{"formula": "orthorhombic PbZrF₆(111) surface", "sg": "Cmme", "xc": "DFT (r2SCAN)", "γ_surf [J/m2]": 0.40}
{"formula": "Hf6RuGa2", "sg": "P-62m", "case": "(11-21) surface", "xc": "DFT (r2SCAN)", "γ_surf [J/m2]": 1.91}
{"formula": "hexagonal Zr₇Ir₃(101̄2) surface", "sg": "P6₃mc", "xc": "DFT (r2SCAN)", "γ_surf [J/m2]": 1.82}
{"formula": "monoclinic Hf₂BeSi(012) surface", "sg": "P2₁/m", "xc": "DFT (r2SCAN)", "γ_surf [J/m2]": 2.16}
{"formula": "orthorhombic MgSiN₂(210) surface", "xc": "DFT (r2SCAN)", "remark": "may be polar", "γ_surf [J/m2]": 2.33}
{"formula": "Ti2MoC2", "sg": "C2/m", "case": "(20-1) surface", "xc": "DFT (r2SCAN)", "γ_surf [J/m2]": 1.82}
{"formula": "orthorhombic Hf₃Se(130) surface", "sg": "Cmcm", "xc": "DFT (r2SCAN)", "γ_surf [J/m2]": 1.49}
{"formula": "C54 TiSi₂(001) surface", "sg": "Fddd", "xc": "DFT (r2SCAN)", "γ_surf [J/m2]": 2.00}
{"formula": "triclinic Ti₂Ta₃W(211̄) surface", "sg": "P1̄", "xc": "DFT (r2SCAN)", "γ_surf [J/m2]": 2.51}
{"formula": "Zr3Cr2Ga6", "sg": "Pmmn", "case": "(010) surface", "xc": "DFT (r2SCAN)", "γ_surf [J/m2]": 1.61}
{"formula": "orthorhombic MnCoCuGe₂(001) surface", "sg": "Pmma", "xc": "DFT (r2SCAN)", "γ_surf [J/m2]": 1.29}
{"formula": "MoMnAs2", "sg": "Pmn21", "case": "(120) surface", "xc": "DFT (r2SCAN)", "γ_surf [J/m2]": 1.14}
{"formula": "orthorhombic VCoB₃(170) surface", "sg": "Cmcm", "case": "NSP calculation", "xc": "DFT (r2SCAN)", "γ_surf [J/m2]": 2.88}
{"formula": "orthorhombic Fe₂CuGe₂(101) surface", "sg": "Pmma", "xc": "DFT (r2SCAN)", "γ_surf [J/m2]": 1.52}
{"formula": "trigonal Y₃ZnIn₂(101̄0) surface", "sg": "P3̄m1", "xc": "DFT (r2SCAN)", "γ_surf [J/m2]": 1.11}
{"formula": "cubic Fe₁₃Ga₃(111) surface", "sg": "Pm3̄m", "xc": "DFT (r2SCAN)", "γ_surf [J/m2]": 2.33}
{"formula": "rocksalt MnN(210) surface", "xc": "DFT (r2SCAN)", "γ_surf [J/m2]": 1.49}
{"formula": "γ-Ca2SiO4", "sg": "Pnma", "case": "(010) surface", "xc": "DFT (r2SCAN)", "γ_surf [J/m2]": 1.20}
{"formula": "cubic Mo₆ZnSi(312) surface", "sg": "Pm3̄", "xc": "DFT (r2SCAN)", "γ_surf [J/m2]": 3.05}
{"formula": "MnCo5Ga2", "sg": "I4/mmm", "case": "(101) surface", "xc": "DFT (r2SCAN)", "γ_surf [J/m2]": 2.05}
{"formula": "orthorhombic Sc₃OsC₄(101) surface", "sg": "Immm", "xc": "DFT (r2SCAN)", "γ_surf [J/m2]": 2.13}
{"formula": "monoclinic Rb₂Lu₄Cu₄S₉(100) surface", "sg": "C2/m", "xc": "DFT (r2SCAN)", "γ_surf [J/m2]": 0.54}
{"formula": "CsNaZn3O4", "sg": "Cm", "case": "(001) surface", "xc": "DFT (r2SCAN)", "γ_surf [J/m2]": 0.47}
{"formula": "rhombohedral Ca₂NF(101̄7) surface", "sg": "R3̄m", "xc": "DFT (r2SCAN)", "γ_surf [J/m2]": 0.81}
{"formula": "orthorhombic SrCa(CO₃)₂(112) surface", "sg": "Pmc2₁", "xc": "r2SCAN+rVV10", "γ_surf [J/m2]": 0.75}
{"formula": "Mn3Ga2Al2", "sg": "C2/m", "case": "(10-1) surface", "xc": "DFT (r2SCAN)", "γ_surf [J/m2]": 1.39}
{"formula": "rhombohedral CsBrF₆(011̄2) surface", "sg": "R3̄", "xc": "DFT (r2SCAN)", "γ_surf [J/m2]": 0.13}
{"formula": "triclinic C₁₃H₇NF₄(100) surface", "sg": "P1̄", "xc": "r2SCAN+rVV10", "γ_surf [J/m2]": 0.13}
{"formula": "orthorhombic Fe₂GaAl(101) surface", "sg": "Pmmm", "xc": "DFT (r2SCAN)", "γ_surf [J/m2]": 1.49}
{"formula": "CdSnSb2", "sg": "I-42d", "case": "(102) surface", "xc": "r2SCAN+rVV10", "γ_surf [J/m2]": 0.58}
{"formula": "orthorhombic Ti₂ZnN(010) surface", "sg": "Cmcm", "xc": "DFT (r2SCAN)", "γ_surf [J/m2]": 1.76}
{"formula": "orthorhombic SrIr₂In₅(110) surface", "sg": "Immm", "xc": "DFT (r2SCAN)", "γ_surf [J/m2]": 0.83}